DFT results

With r2SCAN+rVV10, we obtain for Sb3Te2Se2 (#12) a mean atomic volume of 30.5 A^3/atom. Calculations on Ca3Ti2O7 (Cmc21) with HSE06+D3 yield a mean atomic volume of 11.5 A^3/atom. With r2SCAN, we obtain for Sr2Pd3In (R-3m) a mean atomic volume of 22.0 A^3/atom. Calculations on Ti3SnO8 (#71) with r2SCAN yield a mean atomic volume of 10.8 A^3/atom.